Simulation summary

compound & symmetry & theory & result \\
\hline
Hg6S3Se2Te & P3m1 & Stillinger-Weber (force field) & C44 17.98 GPa; Poisson's ratio from the Hill-averaged bulk and shear moduli 0.349; polycrystalline longitudinal sound velocity 3.188 km s⁻¹; shear sound speed (polycrystalline) 1.537 km s⁻¹; θ_D from elastic constants 170.8 K \\
MgCdZn2O4 & P3m1 & MACE-MPA-0 (machine-learned potential) & C44 25.13 GPa \\